Calculated properties

With rev-vdW-DF2, we obtain for an adsorbed F atom on the Cu(111) surface (the most weakly bound atom of an adsorbed layer of 5.9 F atoms/nm² (3 per cell), with the others left on the surface, most stable site) a vertical offset of F above the highest atoms of the clean substrate of 1.44 angstrom, a shortest F–Cu distance of 2.08 angstrom, a d(F–F) to the nearest other atom of the adlayer of 4.41 angstrom and a F Bader charge of -0.67 e.

With r2SCAN, we obtain for an extra B atom in amorphous Ti35Si22N43 (in one cell, at the most stable site, with nearby atoms N 1.48, Si 2.05, Si 2.14, Ti 2.26, Ti 2.33, Ti 2.52, Ti 2.88 Å away, without zero-point energy) (remark: not checked against measurements; a learned potential made the glass) a per-atom solution energy at the ground-state site, relative to α-rhombohedral boron of 0.01 eV.

Calculations on NH3 adsorbed on Ir(111) with a precoverage of 6.8 CN nm⁻² (1.03 nm² cell) with r²SCAN+rVV10//rev-vdW-DF2 (remark: the same calculation in rev-vdW-DF2 missed its lab check on clean surfaces; the search may have missed a lower arrangement of the layer) yield an adsorption energy, with more negative values meaning stronger binding of -2.27 eV and a ΔE_ads relative to the clean surface (positive = weaker adsorption) of -0.80 eV.

With r²SCAN molecular dynamics, we obtain for the recoil ejection of SiI from the surface of H-passivated Si(111) (one H per top-layer Si) after substitution of I for H at 7.8 nm⁻² (kick along the outward normal to the group SiI as a whole, which has 3 Si-Si bonds to the surface and whose Si lies 2.45 Å below the highest atom, 1.15 nm² cell at 0 K, one trajectory after a recoil of 29.07 eV) a potential energy change ΔV at 8.79 fs along the trajectory of 0.77 eV, a potential energy change ΔV at 17.8 fs along the trajectory of 2.31 eV, a potential energy change ΔV at 26.89 fs along the trajectory of 3.54 eV, a potential energy change ΔV at 36.05 fs along the trajectory of 4.38 eV, a potential energy change ΔV at 45.33 fs along the trajectory of 5.04 eV and a potential energy change ΔV at 54.75 fs along the trajectory of 5.75 eV.

Calculations on the gas-phase dissociative ionization e⁻ + Nb(SiMe3)F4 → NbF4 + SiMe3⁺ + 2 e⁻ with ωB97M-V//ωB97X-D3(BJ) (remark: not checked against measurements) yield an Eth (thermochemical, 0 K) of 8.09 eV.

Calculations on a defect pair of a substitutional phosphorus impurity at the silicon site and a substitutional fluorine impurity at the oxygen site in zircon-type ZrSiO4 (charge 0) with r2SCAN (remark: such values missed their lab check) yield an oxygen 1s initial-state chemical shift in binding energy, referenced to the perfect lattice and averaged over the 2 atoms in the lower-valued of 2 distinct sets lying 3.8 Å from the centre of the defect of -0.21 eV, an initial-state O 1s core-level binding energy shift relative to the pristine crystal for an atom 3.8 Å from the defect center (higher value of 2 inequivalent site types at that distance) of -0.02 eV, an oxygen 1s initial-state core-level shift (CLS) in binding energy with respect to the pristine crystal, for the one atom with the lower value among 2 inequivalent types 5.3 Å from the center of the defect of -0.47 eV and an initial-state O 1s core-level binding energy shift relative to the pristine crystal for an atom 5.3 Å from the defect center (higher value of 2 inequivalent site types at that distance) of 0.18 eV.

Calculations on the reaction Si-OH + CH3OH → Si-OCH3 + H2O of one molecule with one Si-OH bond in a-SiO2 with OH:Si = 1:6 (Si36O75H6 cell) (at one 1.61 Å bond picked as typical, with the attacked Si bonded to 4 O, and the leaving O to 1 H and 1 Si at an angle of 122° to the bond) with r²SCAN+rVV10 (remark: the glass is a bond-switching model; the highest of 2 saddles) yield a calculated zone-center band gap of the transition-state supercell of 5.11 eV.

With PBEsol, we obtain for hcp Ru (11-22)[1-100] symmetric tilt grain boundary containing Pt (one solute atom per 0.95 nm²) (remark: only its sign in r2SCAN was checked against measurements) a Rice-Wang change in cleavage work per impurity atom (negative when embrittling), impurity at its minimum-energy site on either cleaved surface of -0.70 eV.

Calculations on an In atom (neighbours O at 2.05, 2.12, 2.15, 2.15, 2.25 and 2.28 Å; nearest metal Zn at 3.18 Å) in amorphous indium zinc oxide with an atomic In:Zn ratio of 5:1 (defect-free, quenched sample 6) with r2SCAN (remark: not checked against measurements; a learned potential made the glass) yield an In 1s BE shift (initial state only) vs. mean In BE of the defect-free film of -0.36 eV.

With harmonic transition-state theory on optB88-vdW//rev-vdW-DF2, we obtain for Ta(HCl)NCl4* → TaNCl4* + HCl* on TaN(10-11) (ε phase, N-term.) (remark: the same calculation in rev-vdW-DF2 missed its lab check on barriers; no saddle, as the path falls straight to the products; a reactant or product has no intact minimum; further bonds break past the saddle) a decadic logarithm of the forward rate coefficient in s⁻¹ at 200 °C of 11.2, a decadic logarithm of the forward rate coefficient in s⁻¹ at 300 °C of 11.5 and a decadic logarithm of the forward rate coefficient in s⁻¹ at 400 °C of 11.8.

With transition-state theory on r²SCAN+rVV10, we obtain for an isolated Mn adatom at the A step of stepped Re(0001) (square microfacet) (remark: this method missed its lab check on barriers; functionals disagree on its spin; only a scale, as the barrier is under 3 kT) a per-path rate constant for adatom hopping on the terrace at 25 °C of 2.1e+11 s⁻¹, a per-path rate constant for adatom hopping on the terrace at 100 °C of 3.1e+11 s⁻¹, a per-path rate constant for adatom hopping on the terrace at 250 °C of 4.8e+11 s⁻¹ and a per-path rate constant for adatom hopping on the terrace at 400 °C of 6.1e+11 s⁻¹.

With HSE06 ΔSCF, we obtain for an O atom (bonded to 1 H at 1.01 Å and 2 Al at 1.75 to 1.85 Å; bonded to the added H; 2.3 Å into the amorphous Al2O3 from the interface) at an O vacancy with added 2 H (charge +4; 2.0 Å into the amorphous Al2O3 from the interface) in a stack of non-crystalline Al2O3 layer over a non-crystalline SiO2 underlayer (remark: atoms' shifts narrowly missed their lab check; one small model of the interface; includes a wider rearrangement of the stack; an unsure alignment; atoms move off their sites; the passivant doesn't stay bonded at the defect) an O 1s chemical shift from the average binding energy in the bulk-like region of the amorphous Al2O3 in the absence of the defect of 3.43 eV.

With r²SCAN on HSE06 geometries, we obtain for a defect pair of a substitutional lithium impurity at the gallium site and a substitutional germanium impurity at the gallium site in hexagonal gallium mononitride (charge 0, spin 1/2, about Cs symmetry, nucleus: N with 4 Ga at 1.95 Å, 2.99 Å from the atom with the most spin) a CQ(¹⁴N) of 0.31 MHz and an integrated spin magnetization in the atom's Voronoi volume of 0.051 electrons.

Calculations on a (10-10)-oriented gallium monophosphide surface [P63mc] (wurtzite structure, 20.0 Å slab, relaxed in the 1×1 cell, cut between atomic planes 2.22 Å apart, with Ga and P outermost on both sides, for the outermost P atom) with r2SCAN yield a vertical shift from the bulk lattice site (positive towards the vacuum) of 0.20 angstrom, a lateral atomic relaxation from the bulk-truncated position of 0.10 angstrom, a QTAIM atomic charge of -0.78 e and a d_min(P-Ga) of 2.243 angstrom.

Calculations on a C atom (in C2H5Zn; bonded to 2 H, C and Zn) of the adsorbed product of the step O-H* + ZnEt2 → O-ZnEt* + C2H6 on OH-terminated amorphous Al2O3 (7.2 OH nm⁻²) (coverage 0.90 per nm²) with PBEsol ΔSCF on r²SCAN+rVV10 geometries (remark: its lab check passed, but had no case like this; one small patch, and a learned potential made the glass; the surface is metastable, as it has a lower form; the product may have lower forms) yield a BE(C 1s) relative to E_vac of the surface prior to adsorption (single-line experimental calibration) of 289.48 eV.

With HSE06-D3(BJ)//r²SCAN+rVV10 with a CCSD(T) cluster correction, we obtain for the reaction (O)2ZrCl2* + H2O → (O)2ZrCl(OH)* + HCl (co-reactant's ligand exchange; following O-H* + ZrCl4 → O-ZrCl3* + HCl and then O-H* + O-ZrCl3* → (O)2ZrCl2* + HCl; the grafted Zr is bonded to two O and one OH of the surface) on amorphous SiO2 with 4.1 OH per nm² (1.45 nm² cell) (remark: not checked against measurements; includes a rearrangement of the surface; one patch of a glass that a learned potential made) a reactant adsorption energy (negative if bound) of -1.02 eV.

With r2SCAN, we obtain for an O atom (bonded to 1 In and 2 Ga; 3.18 Å from the defect) at an O vacancy with one H 2.2 Å away (charge -1; as H on metal; the missing O was bonded to 1 In and 2 Ga; the metals nearest to the vacant site are Ga at 1.0 Å, Ga at 1.8 Å, In at 2.7 Å, In at 3.0 Å and Zn at 3.4 Å) in In-Ga-Zn oxide (amorphous, 2:1:1 metal atomic ratio) (remark: not checked against measurements; a learned potential made the glass; metals trap two of the electrons, and in HSE06 such forms are almost never as stable as charge +1; without the cell's charged background, about 0.2 eV higher per unit of positive charge; with the core hole its sign may differ) an O 1s BE shift (initial state only) vs. mean O BE of the defect-free film of -0.29 eV and a change in the atom's initial-state O 1s binding energy on introducing the defect of -0.25 eV.

Calculations on the band of the Ga-O stretch of OH bonded to Ga (2 modes per cell) at the reacting site after the step O-GaMe2* + H2O → O-GaMe(OH)* + CH4 (earlier: GaMe3 binds at O-H and loses Me as CH4) on amorphous InGaZnO4 with 6.9 OH per nm² (1.2 nm² cell) with rev-vdW-DF2 (remark: not checked against measurements; one small patch, and a learned potential made the glass; the product may have lower forms) yield an IR intensity per cell with the field normal to the surface of 11 km/mol.

Calculations on the reaction Hf(CH3)2Cp2* → Hf(CH3)2(Cp)* + (Cp)* on Si-terminated HfSi(210) (axes b < c < a) with harmonic transition-state theory on RPBE//rev-vdW-DF2 (remark: DFT didn't follow the whole path) yield a decadic logarithm of the forward rate coefficient in s⁻¹ at 200 °C of -5.0, a decadic logarithm of the forward rate coefficient in s⁻¹ at 300 °C of -2.1, a decadic logarithm of the forward rate coefficient in s⁻¹ at 400 °C of 0.0, a 300 °C reverse rate constant per site at unit coverages, log10(k/s⁻¹) of -5.7 and a log10 of the reactive uptake coefficient per gas-surface collision at T = 300 °C of -21.0.

With B3LYP-D4/C-PCM with no outer waters, we obtain for Ti(C6H4O2)2(OH)2²⁻ (aq) (distorted octahedral, singlet, ligand bound by 4 phenolic O; ligand, in any protonation state: catecholate) a maximum harmonic frequency ω_max of 3809 1/cm.

With optB86b-vdW on r²SCAN geometries, we obtain for iridium diffusion by exchange with a vacancy in ruthenium monosilicide [Pm-3m] (on Ru's site, paired with a vacancy of Ru) (remark: not checked against measurements; an upper bound; activation energies built on it missed their lab check) a 3D migration barrier of 3.86 eV and a peak energy of the highest impurity–vacancy exchange step, measured from the most strongly bound impurity–vacancy pair of 3.62 eV.

Calculations on the recoil ejection of GeF from the surface of bare p(2×2) buckled-dimer (100) surface of germanium modified by adding 4.7 fluorine atoms per square nanometer (kick along the outward normal to the group GeF as a whole, which has 3 Ge-Ge bonds to the surface and whose Ge lies 1.64 Å below the highest atom, 1.28 nm² cell at 0 K, one trajectory after a recoil of 6.046 eV) with r²SCAN molecular dynamics yield a magnetisation integrated within the GeF group's atomic spheres at t = 15.45 fs of 0.00 μB, a magnetisation integrated within the GeF group's atomic spheres at t = 32.18 fs of 0.00 μB, a magnetisation integrated within the GeF group's atomic spheres at t = 51.3 fs of 0.00 μB, a magnetisation integrated within the GeF group's atomic spheres at t = 74.18 fs of 0.00 μB, a magnetisation integrated within the GeF group's atomic spheres at t = 100.33 fs of 0.00 μB and a magnetisation integrated within the GeF group's atomic spheres at t = 129.75 fs of 0.00 μB.

With optB88-vdW//rev-vdW-DF2, we obtain for Al(C2H5)3Cl(ads) → Al(C2H5)2Cl(ads) + C2H5(ads) on NiAl(100) with Al termination (remark: this method puts whole depositions too far uphill) a ΔrE for separately adsorbed species of -0.87 eV.

Calculations on the protolytic elimination of HF from RuOF4 + HCOOH to form RuO(HCOO)F3 in the gas phase with ωB97M-V//ωB97X-D3(BJ) (ωB97X-V for some structures) yield an Eckart tunneling correction factor for the highest transition state at 100 °C of 1, an Eckart tunneling correction factor for the highest transition state at 200 °C of 1, an Eckart tunneling correction factor for the highest transition state at 300 °C of 1 and an Eckart tunneling correction factor for the highest transition state at 400 °C of 1.

Calculations on a Fe monomer on bare RuAl(110) with rev-vdW-DF2 (remark: the same calculation in r2SCAN+rVV10 missed its lab check on metal adatoms) yield an adatom adsorption energy E_ads (gas-phase atom as zero, negative if bound) of -4.214 eV.

With HSE06, we obtain for a defect pair of a substitutional lithium impurity at the gallium site and a substitutional beryllium impurity at the gallium site in beta-gallium sesquioxide (charge 0, spin 1/2, on the Ga site with 4 O at a mean 1.84 Å and the Ga site with 4 O at a mean 1.84 Å, about C1 symmetry, nucleus: Be with 3 O at 1.61 to 1.65 Å, part of the defect, 3.09 Å from the atom with the most spin) a Np↑ − Np↓ in the atom's PAW sphere of -0.003 electrons.

With r²SCAN+rVV10//rev-vdW-DF2, we obtain for SiHI2 adsorbed on the CH2CHCH2-precovered Si-terminated CoSi2(111) surface (6.3 CH2CHCH2/nm²) (1.12 nm² cell) (remark: the same calculation in rev-vdW-DF2 missed its lab check on clean surfaces; the surface itself rearranges; only a state on top of the layer, and a chemisorbed one may have been missed; the search may have missed a lower arrangement of the layer) a reaction energy to form it from the gases HI, SiH4 and H2 of -0.53 eV.

Calculations on an O vacancy with added F near the interface of monoclinic HfO2(001) on amorphous SiO2 (6.2 Å into the amorphous SiO2 from interface 1) with r2SCAN (remark: one site in one model; a metastable level in HSE06; the same calculation in HSE06 missed its lab check) yield an ε(+1/0) − E_VBM (monoclinic HfO2) of 3.80 eV and an ε(0/-1) − E_VBM (monoclinic HfO2) of 3.63 eV.

With r²SCAN on HSE06 geometries, we obtain for a defect pair of a hydrogen interstitial defect and a substitutional germanium impurity at the lanthanum site in hexagonal lanthanum sesquioxide [P-3m1] (charge +1, spin 1/2, about Cs symmetry, nucleus: O with 1 Ge at 1.88 Å and 3 La at 2.52 to 2.60 Å, 1.88 Å from the atom with the most spin) (remark: this charge is never the stable one; in a test radical the isotropic part was over 25% off the all-electron value) an a_iso(¹⁷O) of -90.8 MHz and an axial component of the ¹⁷O hyperfine tensor, (A∥ − A_iso)/2 of -17.9 MHz.

With r²SCAN+rVV10, we obtain for Th diffusion along the coincidence interface of Ir(111) with two sheets of graphene (matched at 13:16 surface cells, rotated by 13.9°, graphene strained by -0.5% and -0.5%) (remark: the same calculation in r2SCAN missed its lab check; an idealized interface) an excess energy of Th on a substitutional site over the most favorable Th configuration there of 0.00 eV, an energy difference between the substitutional Th–vacancy pair on Ir sites and the most stable state of Th there of 1.14 eV and an energy of interstitial or interstitialcy Th above the most favourable Th configuration there of 1.12 eV.

With optB88-vdW//rev-vdW-DF2, we obtain for the reaction 5 MoCl5(g) + 3 SiCl4(g) + 37/2 H2(g) → Mo5Si3(s) + 37 HCl(g) (remark: this method missed its lab check, putting depositions too far uphill) a reaction energy (electronic) of 11.90 eV, a Gibbs free energy change at 200 °C for gaseous reactants and products each at 1 bar of 4.50 eV, a Gibbs free energy change at 300 °C for gaseous reactants and products each at 1 bar of 2.95 eV and a Gibbs free energy change at 400 °C for gaseous reactants and products each at 1 bar of 1.42 eV.

Calculations on an O atom (bonded to 3 In and 1 Zn; 3.81 Å from the defect) at an O vacancy (charge +2; the missing O was bonded to 1 Ga and 3 Zn; nearest metals Zn at 2.0 Å, Zn at 2.1 Å, Zn at 2.1 Å, Ga at 2.5 Å and Zn at 3.2 Å) in amorphous In-Ga-Zn oxide (In:Ga:Zn = 1:3:6) with LAK on r²SCAN geometries (remark: such values missed their lab check; a learned potential made the glass) yield a NQCC C_Q for ¹⁷O of 3.30 MHz.